We ran DFT-PBEsol on a neutral P-on-S antisite (P(S)) (site 2 of 3) in a sheet of AgP2S6V (cell size N_atoms = 20) (remark: not the ground state) and found that its height between the outermost atoms is 4.199 Å and its largest shift of a host atom is 0.527 Å.
We ran r2SCAN+SOC on orthorhombic C2Nb2Zr(100) (space group Immm) (d_slab = 4.8 Å) and found that its work function is 3.43 eV.
When monoclinic Au2PdSn6(100) (space group C2/m) (d_slab = 15.1 Å) is calculated with DFT-PBEsol, the work function is 4.41 eV.
We ran vdW-DF2 on RuS (space group P4/nmm) and found that its volume is 20.6 Å³/atom.
We ran PET-MAD-S 1.6 (machine-learned potential) on a neutral B interstitial in IrPdGe2 (space group Pmn21) (32-atom cell, from the pure elements) and found that its defect formation energy is 1.75 eV.
We ran r2SCAN+rVV10 on a neutral O vacancy defect (VO) (site 1 of 3) in monoclinic Cr2GaKO8 (space group C2/m) (36-atom supercell, referenced to the pure elements) (remark: doubtful: it includes the strain energy of another functional's geometry) and found that its defect formation energy is 3.80 eV.
When the (110) surface of MgTiIrAl (space group F-43m) (8.8 Å film) is calculated with HSE12, the calculated band gap is 0.00 eV.
When a neutral Zn vacancy defect (VZn) (site 5 of 6) in trigonal ordered Mg0.25Zn0.75S (space group P3m1) (cell size N_atoms = 48) is calculated with MS0 (remark: doubtful), the net spin moment of the cell is 1.965 μB.
When a slab model of the (010) surface of AgNbRb2S4 (ca. 14 Å thick, outermost sulfur exchanged for selenium) is calculated with DFT (r2SCAN), the calculated band gap is 1.69 eV.
We ran r2SCAN+SOC on cubic InY2Zn(110) (space group Fm-3m) (d_slab = 12.8 Å) and found that its work function is 3.73 eV.
When L12 MnPt3 (space group Pm-3m) is calculated with DFT (r2SCAN), the density of states within about 0.4 eV of the Fermi level is 0.682 states/eV per atom and the largest spin moment on one atom is 4.120 μB. As measured, it has an ordered moment of 3.6 μB (for Mn).
We ran hybrid DFT (HSE06) on a neutral As vacancy defect (VAs) (site 1 of 2) in trigonal ordered Rb0.5K0.5PbAs (space group P3m1) (24-atom supercell, referenced to the pure elements) (remark: doubtful: it includes the strain energy of another functional's geometry) and found that its defect formation energy is 1.47 eV.
We ran DFT-PBEsol on a neutral Pt-on-W antisite (PtW) in rhombohedral Pt5W (space group R32) (cell size N_atoms = 24) and found that its density of states within about 0.4 eV of the Fermi level is 0.954 states/eV per atom.
When Nb incorporated on the Ge sublattice (NbGe) in stannite Cu2GeTe4Zn (1 in every 5 substituted) is calculated with PBEsol+DMFT, the largest lasting moment of a d shell in the paramagnet is 1.105 μB and the largest instantaneous moment of a d shell is 1.965 μB.
When rhombohedral I2KTl(11-20) (space group R-3m) (d_slab = 4.9 Å) is calculated with DFT-PBEsol, the ionization energy is 5.42 eV.
When trigonal Si5Sr3 (space group P31m) is calculated with hybrid DFT (HSE06), the density of states within about 0.4 eV of the Fermi level is 0.235 states/eV per atom.
We ran PET-OMAD-S (machine-learned potential) on a neutral V vacancy in Ti2VCN2 (space group I4mm) (30-atom cell, from the pure elements) and found that its defect formation energy is 2.66 eV.
When tetragonal AuNiPd2(110) (space group P4/mmm) (d_slab = 3.9 Å) is calculated with DFT (r2SCAN) (remark: doubtful: the run may have ended in a false, metastable or unconverged electronic or spin state), the net moment is 0.42 μB/atom.
We ran DFT (r2SCAN) on a neutral Na vacancy defect (VNa) (site 1 of 2) in monoclinic CdNa2O4Sn (space group P2/m) (cell size N_atoms = 32) and found that its net spin moment of the cell is 1 μB and its largest spin moment on one atom is 0.119 μB.
When Bi incorporated on the Sb sublattice (BiSb) in tetragonal ordered InP0.5As0.25Sb0.25 (space group P-4m2) (1 in every 4 substituted) is calculated with HSEsol, the calculated widest gap near the Fermi level is 0.390 eV and the calculated gap between filled and empty levels is 0.390 eV.
We ran DFT (r2SCAN) on a neutral Mg-on-La antisite (MgLa) in tetragonal LaMgSn6 (space group P4/mmm) (32-atom supercell, referenced to the pure elements) and found that its defect formation energy is 3.13 eV.
When cubic HgNaPbSb (space group F-43m) is calculated with hybrid DFT (HSE06), the calculated gap between filled and empty levels is 0.070 eV.
We ran DFT-PBEsol on trigonal GaSc3Zn2(11-20) (space group P-3m1) (d_slab = 9.3 Å) and found that its calculated band gap is 0.00 eV.
We ran r2SCAN+D4 on a neutral As vacancy defect (VAs) (site 2 of 4) in tetragonal As7Ga2In5 (space group I-4m2) (28-atom supercell, referenced to the pure elements) (remark: doubtful: it includes the strain energy of another functional's geometry) and found that its defect formation energy is 2.92 eV.